| compound | space group | theory | states at the Fermi level [per eV per atom] |
|---|---|---|---|
| K$_4$MnNp$_3$Te$_8$ | R$\bar{3}$m, rhombohedral | r2SCAN+rVV10 | 0.15 |
| ordered Ba$_{0.5}$Ca$_{2.5}$Zn$_2$ | P4/mmm, tetragonal | r2SCAN meta-GGA | 0.71 |
| CaRu$_2$Si$_2$ | I4/mmm, tetragonal | r2SCAN meta-GGA | 0.29 |
| Cu2Au6Ge | C2/m | r2SCAN meta-GGA | 0.31 |
| AgMg$_8$Zn$_2$ | Immm, orthorhombic | r2SCAN meta-GGA | 0.30 |
| Ag$_3$Ca | R$\bar{3}$m, rhombohedral | r2SCAN meta-GGA | 0.33 |
| Ni$_2$Rh$_6$Ru$_3$ | P$\bar{1}$, triclinic | r2SCAN meta-GGA | 1.16 |
| Pd$_{12}$Pt$_3$Zn | P4/mmm, tetragonal | r2SCAN meta-GGA | 1.45 |
| ScTi2N3 | Immm | r2SCAN meta-GGA | 0.34 |
| Nb4WIr5 | P4/mmm | r2SCAN meta-GGA | 0.74 |
| PS$_5$Sc$_6$ | C2/m, monoclinic | r2SCAN meta-GGA | 0.44 |
| BiGaIn$_4$ | Immm, orthorhombic | r2SCAN meta-GGA | 0.42 |